DFT-PBEsol predicts that the (0 1 0) facet of TiCoAl4 (#38) (9.8 Å film) has an electronic DOS in a window of about ±0.2 eV centered on the Fermi energy of 0.674 states/eV per atom.
HSE03 predicts that the (101) surface of U3Si (I4/mcm) (4.8 Å film) has an electronic DOS in a window of about ±0.2 eV centered on the Fermi energy of 1.372 states/eV per atom.
DFT-HSE06 gives a film, in (100) orientation, of Co3Si (about 8 Å thick, with Fe for the outermost Co) an electronic DOS in a window of about ±0.2 eV centered on the Fermi energy of 0.309 states/eV per atom and a spin polarisation near the Fermi level of -7.57 %.
DFT (LDA) gives the (101) surface of NbRh (P4/mmm) (9.1 Å film) an electronic DOS in a window of about ±0.2 eV centered on the Fermi energy of 1.000 states/eV per atom.
DFT-r2SCAN gives a film, in (100) orientation, of Pd2ZnIn2 (about 10 Å thick (on the ordered crystal's own axes)) an electronic DOS in a window of about ±0.2 eV centered on the Fermi energy of 0.415 states/eV per atom.
WC gives a film, in (0001) orientation, of cobalt (about 10 Å thick) an electronic DOS in a window of about ±0.2 eV centered on the Fermi energy of 0.946 states/eV per atom, a spin polarisation near the Fermi level of -65.54 % and a maximum local spin moment of 1.710 μB.
DFT-PBEsol gives Ti2CuH2 (I4/mmm) an electronic DOS in a window of about ±0.2 eV centered on the Fermi energy of 0.665 states/eV per atom, a Hill-averaged shear modulus GH of 26.90 GPa, a Hill Young's modulus EH of 76.13 GPa, a c11 of 163.1 GPa, a c12 of 150.9 GPa and a c13 of 136.1 GPa.
DFT-HSE06 predicts that the (100) surface of BaAuAgGe2 (I-4m2) (6.9 Å film) has an electronic DOS in a window of about ±0.2 eV centered on the Fermi energy of 0.400 states/eV per atom.